| Compound | Symmetry | System | Theory | Result |
|---|---|---|---|---|
| mercury zirconium oxide HgZrO3 | Pnma, orthorhombic | - | r²SCAN | electronic permittivity by r2SCAN 5.92 |
| sodium manganese iron oxide NaMn2FeO6 | C2/m, monoclinic | - | r2SCAN+U | mean surface energy of the equilibrium shape 0.71 J/m²; share of the equilibrium shape on its main form of face 48 %; flatness of the equilibrium shape 2.52; elongation of the equilibrium shape 1.01; sphericity of the equilibrium shape 0.78; formation energy of a 5 nm particle -1.773 eV per atom |
| Pb2ZnSeF4 | Imm2, orthorhombic | - | r²SCAN | shear modulus 22 GPa; Young's modulus 58 GPa |
| NbMoBC | Cmcm, orthorhombic | - | r²SCAN | shear modulus 206 GPa; Young's modulus 506 GPa |
| NaY2TiO5Cl | P4/nmm, tetragonal | - | r2SCAN+rVV10 | bulk modulus 99 GPa |
| Pt8Pb intermetallic | P-31m, trigonal | (11-20) slab | r²SCAN | surface energy 0.9 J/m2 |
| zirconium arsenide Zr3As | P4/nmm, tetragonal | - | r²SCAN | volume 22 Å³/atom |
| (10-11)-oriented ordered PdGa0.25Al0.75 surface | R3, rhombohedral | slab: large | r²SCAN | adsorption energy of C by r2SCAN 3.85 eV; adsorption energy of CH3 by r2SCAN 0.57 eV; adsorption energy of C less that of CH3 by r2SCAN 3.27 eV |
| BeAl35C26As | Cm, monoclinic | - | r²SCAN | bulk modulus 166 GPa |
| Pr8CoV3O16(AsO4)4 | I-42m, tetragonal | - | r²SCAN | formation energy -2.7 eV/atom |
| CsKCuPO4 | P21/c, monoclinic | - | r²SCAN | volume 18 Å³/atom |
| barium tungsten sulfide BaWS4 | I41/acd, tetragonal | (213) slab | r2SCAN+rVV10 | surface energy 0.3 J/m2 |